DFT results

At the optB88-vdW//rev-vdW-DF2 level, Mo(HCl)(NH₂)Cl bound to the (001) face of β-Mo₂N terminated by both molybdenum and nitrogen (remark: the same calculation in rev-vdW-DF2 missed its lab check; some starts fell apart, so it may be short-lived) shows a formation energy referenced to solid Mo and gas-phase HCl, NH₃ and H₂ of -2.76 eV.
At the DFT-r2SCAN level, a Zn atom (bonded to 4 O; 3.88 Å from the defect) at interstitial H (charge -1; as a hydroxyl; nearest metals Zn at 2.3 Å, Ga at 2.3 Å, In at 2.6 Å, Ga at 2.7 Å and Ga at 3.2 Å) in am-InGaZnO₄ (remark: not checked against measurements; a learned potential made the glass; it may ionize in a larger cell; metals trap two of the electrons, and in HSE06 such forms are almost never as stable as charge +1; includes a lasting rearrangement of the glass; without the cell's charged background, about 0.2 eV higher per unit of positive charge; with the core hole its sign may differ) shows an initial-state chemical shift of the Zn 1s binding energy from its mean in the defect-free film of 0.35 eV and a ΔEB(Zn 1s, initial state) with respect to the same site in the defect-free cell of 0.07 eV.
At the PBEsol + dilute-defect thermodynamics level, a W-site vacancy (VW) in W₅Si₃ (#140) (crystallographic W site with multiplicity 4 and Wyckoff letter b) (remark: not checked against measurements) shows an effective defect formation energy in the stoichiometric compound at low temperature of 0.61 eV.
At the r2SCAN+rVV10 level, the reaction O-H* + O-GaMe2* → (O)2GaMe* + CH4 (later ligand exchange; following O-H* + GaMe3 → O-GaMe2* + CH4; the grafted Ga is bonded to one O and one OH of the surface) on hydroxylated bixbyite In₂O₃(111) with 3.4 bridging OH/nm² (slab model with a 1.78 nm² lateral cell) shows an E_ZPE(TS) − E_ZPE(initial state) of -0.12 eV.
According to ωB97M-V//ωB97X-D3(BJ), the splitting of GeF₂(NH₂)₂⁺ in vacuum into neutral GeF₂(NH₂) and the NH₂ cation (remark: not checked against measurements) has a dissociation energy at 0 K of 4.97 eV.
At the LAK on r2SCAN geometries level, a Ga atom (bonded to 4 O; 3.82 Å from the defect) at interstitial H (charge +1; as a hydroxyl; nearest metals Zn at 2.3 Å, In at 2.5 Å, Zn at 2.6 Å, In at 2.7 Å and Zn at 3.2 Å) in amorphous In-Ga-Zn oxide (In:Ga:Zn = 1:1:2) (remark: such values missed their lab check; a learned potential made the glass) shows a C_Q(⁷¹Ga) of -17.9 MHz.
According to r2SCAN+rVV10, an unsupported w-GaN(101̄0) film (P6_3mc, 2 cation layers) (pristine surface) (remark: not checked against measurements; the film left that phase as it relaxed, and what it became depends on the search) has an average bond length of 3-fold coordinated surface N of 1.84 Å, a mean net Bader charge of surface N coordinated to 3 metal atoms of -1.57 e, an average bond length of 4-fold coordinated surface N of 1.94 Å and a mean net Bader charge of surface N coordinated to 4 metal atoms of -1.62 e.
At the DFT-r2SCAN level, an H atom (of a hydroxyl; nearest O at 1.020 and 1.48 Å; its O has In at 2.14 Å (which has 6 O), In at 2.18 Å (6 O), In at 2.22 Å (6 O)) at interstitial H (charge -1; as a hydroxyl; nearest metals Zn at 2.4 Å, Zn at 2.6 Å, Ga at 2.7 Å, In at 2.8 Å and In at 2.8 Å) in amorphous multicomponent oxide with In, Ga and Zn cations in a mole ratio of 4:2:3 (remark: such values missed their lab check, which had only other elements; a learned potential made the glass; metals trap two of the electrons, and in HSE06 such forms are almost never as stable as charge +1) shows a C_Q(²H) of 0.148 MHz and a quadrupolar asymmetry parameter ηQ of 0.05.
According to transition-state theory with Eckart tunneling on ωB97M-V//ωB97X-D3(BJ), the gas-phase reaction of Ta((CH₃)₃CN)(N(CH₃)₂)3 with N₂H₄ to form the addition product Ta((CH₃)₃CNH)(N(CH₃)₂)3(NH₂NH) (remark: not checked against measurements; may be far slower at low pressure) has a log₁₀ of the second-order rate constant (cm³ molecule⁻¹ s⁻¹) in the infinite-pressure limit at 100 °C of -21.5, a log₁₀ of the second-order rate constant (cm³ molecule⁻¹ s⁻¹) in the infinite-pressure limit at 200 °C of -20.2, a log₁₀ of the second-order rate constant (cm³ molecule⁻¹ s⁻¹) in the infinite-pressure limit at 300 °C of -19.2 and a log₁₀ of the second-order rate constant (cm³ molecule⁻¹ s⁻¹) in the infinite-pressure limit at 400 °C of -18.5.
At the r2SCAN+rVV10 level, antipolar orthorhombic ZrO₂ (Pbca) with 3.12% N substitution on the anion sublattice and 1.56% compensating vacancies on the O sublattice (relaxed lattice, Zr₃₂O₆₁N₂ simulation cell) shows an average Bader charge of Zr of 2.67 e, an average Bader charge of O of -1.35 e and an average Bader charge of N of -1.68 e.
At the DD-r2SCAN level, H in an interstitial position (Hᵢ) in InP (M_tot = 1 μ_B at q = 0, M_tot = 0 μ_B at q = -1, metastable state at q = 0) (remark: one charge is never the lowest (negative U); such barriers missed their lab check, and real ones can be far lower) shows a classical electron-capture energy barrier from the crossing of the configuration-coordinate curves, initial charge 0 of 0.14 eV, a Marcus activation energy for electron capture by the defect in charge state 0 of 0.10 eV and a non-radiative hole-capture barrier by Marcus theory, starting from charge state -1 of 0.01 eV.
At the r2SCAN+rVV10 level, a Pbcn ZrO₂ (001) slab in vacuum (5 cation layers) (orientation given in the axes of a 5.0 × 5.6 × 5.2 Å cell, both faces clean) (remark: not checked against measurements; the Pbcn crystal isn't quite a minimum) shows a mean cation–O bond length for 2-coordinate O on the lower-vacuum-level side of 1.98 Å, a ⟨q_Bader⟩ of O bound to 2 cations at the lower-E_vac surface of -1.28 e, a mean cation–O bond length for 3-coordinate O on the lower-vacuum-level side of 2.16 Å and a ⟨q_Bader⟩ of O bound to 3 cations at the lower-E_vac surface of -1.38 e.